Computed values

| formula | space group | system | method | remark | result |
|---|---|---|---|---|---|
| BMe3 adsorbed on amorphous Al2O3 with 7.2 OH per nm² | - | coverage 0.90 per nm², intact | RPBE-D3//r2SCAN+rVV10 | not checked against measurements; one small patch, and a learned potential made the glass; the surface is metastable, as it has a lower form | binding energy to the surface (negative if bound) -0.89 eV |
| vacancy of Ba paired with a vacancy of O at the 180° domain wall on (100) in tetragonal BaTiO3 | - | with a and b clamped to SrTiO3, charge 0, defect at (0, 0, 0) and (-0.5, -0.5, 0) of the non-polar parent's cell, one defect per 65 Å² of wall, wall moving held flat | r2SCAN+rVV10 | not checked against measurements; the defect partly reverses its neighbours | easier-direction activation barrier for a domain-wall step across the defect 0.174 eV; barrier to the wall stepping through the defect in the less favorable direction 0.186 eV; highest overall energy barrier for domain-wall motion past the defect in the easier direction 0.347 eV; overall energy barrier for the domain wall to pass the defect, harder direction 0.387 eV |
| TaP | I4_1md | free-standing (112) nanofilm (thickness 1.09 nm), 10 atomic layers, unlike faces with the top one Ta-terminated | RPBE on rescaled r2SCAN geometries | functionals differ widely on its moments | density of states at the Fermi level 0.535 states/(eV atom) |
| gaseous Fe(Me-amd)3 | - | Me-amd: N,N'-dimethylacetamidinato | ωB97M-V//PBE0-D3(BJ) | a ground state's spin is unsure | energy of the doublet relative to the sextet 0.7 kJ/mol; energy of the quartet relative to the sextet 37.0 kJ/mol |
| reaction TaH2Cp2* → TaH2(Cp)* + (Cp)* on Si-terminated TaSi2(10-12) | - | - | harmonic transition-state theory on RPBE//rev-vdW-DF2 | the barrier may be far too high, as the path may not begin at the reactant's lowest pose | log10 of the forward rate coefficient in s⁻¹ at 200 °C 0.0; log10 of the forward rate coefficient in s⁻¹ at 300 °C 2.3; log10 of the forward rate coefficient in s⁻¹ at 400 °C 4.0 |
| unmodified molybdenum (110) | - | ordered monolayer of the amine C6H7N (R-NH2 → RNH2*, R = phenyl), 3.58 molecules per nm², 1 per cell | optB88-vdW on rev-vdW-DF2 geometries | not checked against measurements; noisy by about 0.05 eV | work function of the bare surface 4.84 eV |
| amorphous WO3 with 4.1 OH per nm² (a model of tungsten's native oxide) | - | reaction [C2H3O2]* + MoO2Cl2 → Cl* + [C2H3O2]MoO2Cl at a full inhibitor layer of acetic acid (bound by AcOH + OH* → C2H3O2* + H2O; 3.4 per nm²), 1.46 nm² cell | optB88-vdW//r2SCAN+rVV10 | not checked against measurements; one patch of a glass that a learned potential made | E_TS − E(separated reactants) 1.18 eV; energy barrier with respect to the adsorbed state 2.17 eV; reaction energy with the products still adsorbed, referenced to the separated reactants -0.24 eV; reaction energy including product desorption, relative to the separated reactants 0.27 eV |
| Ag–Pb pair (neutral atoms, isolated) | - | lowest electronic state found, the interaction energy over the bare nuclei's repulsion | scalar-relativistic r2SCAN | not checked against measurements | screening function at an interatomic distance of 0.4 Å 0.0612; screening function at an interatomic distance of 0.45 Å 0.0482; screening function at an interatomic distance of 0.5 Å 0.0387; screening function at an interatomic distance of 0.6 Å 0.0261; screening function at an interatomic distance of 0.7 Å 0.0176; screening function at an interatomic distance of 0.8 Å 0.0120 |
| N on O's site in amorphous In-Ga-Zn oxide (In:Ga:Zn = 3:1:2) | - | at an O site originally bonded to Zn at 1.93 Å, Zn at 1.94 Å, In at 2.05 Å | r²SCAN | a learned potential made the glass; not checked against measurements, and a related check on crystals missed; the RPA puts such levels lower in energy; one site in one model | charge-state transition level (-/+) under the CBM 0.43 eV |
| VIr3 | Pm-3m | - | r²SCAN | not checked against measurements | electron-phonon coupling strength λ 0.289; transport electron-phonon coupling constant λ_tr 0.308; Allen-Dynes logarithmic average phonon frequency 18.8 meV |
| amorphous Ga-Zn oxide (Ga:Zn = 5:1) | - | Ga atom (with a share of the trapped electrons; neighbours O at 1.94, 1.96, 1.96 and 1.98 Å; nearest metal Ga at 2.58 Å; 1.76 Å from the defect) at an O vacancy (charge 0; the missing O was bonded to 2 Ga and 1 Zn; nearest metals Ga at 1.6 Å, Ga at 1.8 Å, Zn at 2.5 Å, Ga at 3.0 Å and Ga at 3.3 Å) | LAK on r2SCAN geometries | such values missed their lab check; a learned potential made the glass | NQCC C_Q for Ga-71 20.2 MHz; asymmetry η_Q of the quadrupole coupling tensor 0.44 |
| an adatom of In on free-standing monolayer h-BN | - | - | dielectric-dependent range-separated hybrid r2SCAN | the electrons may not be bound; such values missed their lab check | charge-state transition level (-/0) referenced to the VBM 6.80 eV; ε(0/-1) vs. vacuum -1.04 eV |
| wurtzite Al0.67Sc0.33N doped with 8.33% La on the cation sites | - | (0001) film at +2% biaxial strain, one quasi-random Al28Sc16La4N48 cell | GGA-PBEsol | the same calculation in HSE06 missed its lab check | calculated energy gap (counting any defect levels) 2.42 eV |
| the aqueous equilibrium [Rh(H2O)6]³⁺ + Cl⁻ ⇌ [RhCl(H2O)5]²⁺ + H2O | - | - | ωB97M-V/SMD//B3LYP-D4 with 12 explicit outer waters plus a DLPNO-CCSD(T) correction found without them | the same calculation in ωB97M-V/SMD missed its lab check; the method's mean absolute error on like measurements is 2.3 log units | common logarithm of the equilibrium binding constant at 25 °C 6.0 |
| intermetallic Al3Zr | I4/mmm, #139 | chlorine atom occupying an aluminum lattice site, the 4e Al site, D023 structure | PBEsol + defect scattering theory | not checked against measurements | isotropic average of the dilute-limit defect resistivity per at.% 23.6 μΩ cm per at.% |
| decomposition of CH2NH* into CH2* + NH* on the Si-terminated (021) facet of TiSi2 in the C49 structure (cell axes a < c < b) | - | - | RPBE//rev-vdW-DF2 | - | transition-state energy referenced to the vapor-phase reactant -0.23 eV |